First-principles data

Mo$_{3}$TiTe$_{8}$ [No. 187], neutral Ti interstitial, supercell size: 36 atoms, reference: pure elements
functional: r²SCAN+rVV10
E$_{f}$: 0.96 eV